Calculated properties

Ag3RhHfO5 [P31m] was studied in r2SCAN, where its total magnetic moment per atom equals 0.00 μ_B/atom.